HSE06+D3 predicts that MgV₂O₂F₈ (#12) (under biaxial strain of +2% in the (001) plane, other dimensions fixed) has an average nearest-neighbor distance ⟨dNN⟩ of 1.756 Å, a shortest O–neighbor distance in the first coordination shell of 1.544 Å and a longest O bond length in the first coordination shell of 1.544 Å.